Calculated properties

Task: estimate the r2SCAN result for V3Mn4Al [No. 47].
Answer: V/N 13.6 A^3/atom

Task: estimate the r2SCAN result for HfTi2C2 [P-3m1].
Answer: V/N 13.1 A^3/atom

Q: What does r2SCAN give for Sc2Zr2RhIn [No. 123]?
A: The V/N is 20.6 A^3/atom.

Q: What does r2SCAN+rVV10 give for SrCa2Ni3 [No. 12]?
A: The V/N is 25.7 A^3/atom.

Q: What does PBEsol give for UCo2B2 [No. 139]?
A: The V/N is 10.7 A^3/atom.

Task: estimate the r2SCAN+rVV10 result for MoPo2O7 [No. 31].
Answer: V/N 15.6 A^3/atom

Task: estimate the r2SCAN result for Li5W3O11(OH) [No. 2].
Answer: V/N 12.9 A^3/atom

Q: What does r2SCAN give for MgAl2SnP4 [No. 82]?
A: The V/N is 22.6 A^3/atom.

Q: What does HSE06 give for Zr3O4S2 [No. 139]?
A: The V/N is 12.7 A^3/atom.

Task: estimate the r2SCAN result for FeBe [No. 123].
Answer: V/N 9.6 A^3/atom

Q: What does PBEsol give for La47MgNi15N [No. 8]?
A: The V/N is 27.8 A^3/atom.

Task: estimate the r2SCAN+rVV10 result for Nd7B8C8Te2SeS2 [No. 1].
Answer: V/N 15.3 A^3/atom

Q: What does r2SCAN+rVV10 give for PdPt17S36 [P2/m]?
A: The V/N is 18.6 A^3/atom.

Task: estimate the r2SCAN result for Mn3Fe3Ge2 [No. 187].
Answer: V/N 13.0 A^3/atom

Q: What does r2SCAN give for MnIr2Al4 [No. 166]?
A: The V/N is 14.9 A^3/atom.

Task: estimate the r2SCAN result for ilmenite-type zinc metagermanate [No. 148].
Answer: V/N 9.9 A^3/atom